crystal; space group; theory; result
Rb2NaLiTe2; P-4m2; HSE06, on r2SCAN's cells; HSE06 bandgap pressure coefficient dE_g/dP 182.2 meV per GPa
Ca2Mn2(CN2)N2; R-3m; r2SCAN+rVV10; formation energy per atom -0.9 eV per atom
BFeO₄Pb; Pnma, #62; DFT-HSE06; "largest site-resolved magnetic moment 3.82 Bohr magnetons; saturation magnetic polarisation Js 0.00 T; energy of the lowest non-ferromagnetic order relative to the ferromagnetic state -172 meV per magnetic atom"
L11 AgSbTe₂; -; r2SCAN+rVV10; "shear modulus G 21 GPa; Young's modulus E 56 GPa"